Simulation summary

| formula | space group | theory | electron effective mass for density of states calculations [m0] | effective density of states in the conduction band at 300 K [cm⁻³] | splitting between the lowest CB and the next like-spin CB [eV] | hole eff. mass [m0] | hole density-of-states effective mass [m0] | effective density of states in the valence band at 300 K [cm⁻³] |
|---|---|---|---|---|---|---|---|---|
| Sr2MnCl6 | P21/c | r2SCAN+U+rVV10 | 3.8 | 1.9e+20 | 0.16 | 29 | 15 | 1.4e+21 |